Computed values

When a germanium interstitial (Ge_i) in zinc-blende SiGe (chemically ordered alloy, most stable configuration at every charge state) is calculated with DFT-r2SCAN (remark: the same atoms are lower as another defect; not checked against measurements), the transition level above valence band (+2/0) is 0.30 eV, the pressure coefficient of the transition level's height above the valence band (+2/0) is -7 meV/GPa and the pressure coefficient of the transition level's depth below the conduction band (+2/0) is -11 meV/GPa.